DFT results

compound & symmetry & functional & volume [Å³ per atom] \\
\hline
Sc₄Ni₃Sn intermetallic & C2/m, no. 12 & MACE-MPA-0 (machine-learned potential) & 17.6 \\